First-principles data

DFT-PBEsol gives Zr-alloyed anatase TiO2 with 1 Zr on the Ti sublattice per 8 formula units ((101) film at -2% biaxial strain, space group Cm, the ideal anatase cell's axes, single domain at 0 K and fixed strain) (remark: the same calculation in r2SCAN+rVV10 missed its lab check; the cell is polar, so this may be a frozen ferroelectric's response; r2SCAN+rVV10 missed a lab check of how strain shifts anatase's soft mode) an out-of-plane induced polarization at 1 MV/cm (softer sense) of 8.55 μC/cm² and an out-of-plane energy storage density at 1 MV/cm (softer polarity) of 4.73 J/cm³.

B2GP-PLYP-D3(BJ)//ωB97X-D3(BJ) gives the gas-phase electron-impact dissociative ionization Ru(CO)2 + e⁻ → CO⁺ + Ru(CO) + 2e⁻ (remark: not checked against measurements) a thermochemical threshold Eth(0 K) of 16.11 eV.

DFT (r2SCAN) predicts that one Ga atom incorporated in the a-SiC:H network with 42% H (0 charge state, average over supercells) (remark: the glass is a bond-switching model) has a total magnetisation at the starting point of the migration path of 1 μ_B, a d_min(Ga–X), X = any atom, migration initial state of 1.83 angstrom and a strain energy of the amorphous host at the initial state of the hop of 4.29 eV.

DFT (r2SCAN) predicts that an O vacancy (charge +1; the missing O was bonded to 2 In and 2 Zn; nearest metals In at 2.0 Å, Zn at 2.1 Å, In at 2.2 Å, Zn at 2.9 Å and Zn at 3.5 Å) in amorphous In-Zn oxide (In:Zn = 1:2) (remark: not checked against measurements; a learned potential made the glass; it may ionize in a larger cell; this form is never the stable one in HSE06) has an rms EPR linewidth ΔB_rms (whole pattern, In, Ga and H hyperfine structure) of 153.4 mT, an overall ESR hyperfine broadening from In, Ga and H nuclei (standard deviation σ, single dominant nucleus excluded) of 96.6 mT and a participation ratio P of the spin distribution (~160-atom cell, whole cell = 1) of 0.142.

DFT (r2SCAN) predicts that an O vacancy holding one H (charge 0; as H on metal; the missing O was bonded to 3 In and 1 Zn; nearest metals In at 2.1 Å, Zn at 2.3 Å, In at 2.5 Å, In at 2.8 Å and Ga at 3.0 Å) in amorphous InGaZnO4 (a-InGaZnO4) (remark: not checked against measurements; a learned potential made the glass; this form is never the stable one in HSE06) has an rms EPR linewidth ΔB_rms (whole pattern, In, Ga and H hyperfine structure) of 669.2 mT, an overall ESR hyperfine broadening from In, Ga and H nuclei (standard deviation σ, single dominant nucleus excluded) of 16.2 mT and a participation ratio P of the spin distribution (~170-atom cell, whole cell = 1) of 0.031.

DFT (r2SCAN) predicts that the Vac_O defect in ordered Hf0.5Zr0.5O2 (Pc) (polar orthorhombic polymorph, (001) planes occupied alternately by hafnium and zirconium, defect of net charge +2 at the oxygen position 2.04 to 2.14 Å from 2 Hf and 2.17 Å from 1 Zr) (remark: such values missed their lab check, which had only other elements; the frozen core may make Hf's shifts 10 to 20% too large) has an initial-state Hf 4f core-level binding energy shift relative to the pristine crystal for an atom 2.3 Å from the defect center of 0.48 eV and an initial-state Hf 4f core-level binding energy shift relative to the pristine crystal for an atom 2.4 Å from the defect center of 0.18 eV.

ωB97M-V/SMD//B3LYP-D4 predicts that hydrolytic cleavage of the silicon–oxygen bond of the SiO2 model compound Si(OH)3-OSiH3 by H2O in an aqueous medium (neat H₂O, associative path, 6 added explicit H₂O) (remark: this method missed its lab check) has an electronic part (gas phase) of the Gibbs activation barrier at 25 °C of -23.9 kJ mol⁻¹, an implicit solvation term in ΔG‡ (25 °C) of 22.2 kJ mol⁻¹, a ZPE contribution to ΔG‡ at 25 °C of 20.4 kJ mol⁻¹, a thermal enthalpy part of the Gibbs energy barrier at 25 °C of -8.8 kJ mol⁻¹ and an entropy term (-TΔS) of the free energy barrier at 25 °C of 68.1 kJ mol⁻¹.

rev-vdW-DF2 predicts that SiH3F* → SiH2F* + H* on Mo(111) (remark: this method missed its lab check; it probably has a faster way to split) has a forward activation barrier from the adsorbed reactant of 0.03 eV and a TS energy vs. gas-phase reactant of -1.45 eV.